Calculations on LiTaO3 (R3c) (LiNbO3-type structure, in biaxial tension in (0001), equal strains in the plane, free along its normal) with DFT (r2SCAN) (remark: the structure may change to another form before the highest stress; past the first instability in r2SCAN) yield a relative volume change at 12.8% biaxial strain of 23.4 %, a relative volume change at 13% biaxial strain of 23.8 %, a relative volume change at 13.2% biaxial strain of 24.2 %, a relative volume change at 13.5% biaxial strain of 24.4 %, a relative volume change at 13.8% biaxial strain of 24.6 % and a relative volume change at 14% biaxial strain of 24.9 %.

With DD-RSH-CAM + a hydrogenic model with r2SCAN's band mass, we obtain for a Sc atom occupying a Cd lattice site in hawleyite (CdS) (remark: less sure for a partly filled d or f shell; this method missed its lab check) a (0/1+) defect level above the top of the valence band of 2.65 eV and a (0/1+) defect level below the bottom of the conduction band of 0.03 eV.

With transition-state theory on RPBE//r2SCAN+rVV10, we obtain for the etch step (*O)3Si(OH) + HF(g) + NH3(g) → (*O)2SiF(OH) + *OH + NH3(g) (HF breaking the Si-O back bond, with NH3 as the proton's relay) on a-SiO2 with 4.1 OH/nm² (Si site, starting Si-O bonds (Å): 1.59, 1.61, 1.64, 1.65, cell 1.45 nm²) (remark: r2SCAN+rVV10 missed its lab check on barriers; one patch of a glass that a learned potential made; one site of one small amorphous model; the surface is metastable, as it has a lower form) a log10(k/s⁻¹) from the adsorbed state at 25 °C of -6.2, a log10(k/s⁻¹) from the adsorbed state at 250 °C of 1.8 and a log10(k/s⁻¹) from the adsorbed state at 600 °C of 6.0.

With DFT (r2SCAN), we obtain for InAs (F-43m, #216) (stretched along [100] with all other stress components relaxed to a constant 4 GPa hydrostatic pressure, stress and strain in excess of their hydrostatic values) a ΔV/V0 at 15% tensile strain of 4.0 %, a ΔV/V0 at 17.5% tensile strain of 4.9 % and a ΔV/V0 at 20% tensile strain of 5.8 %.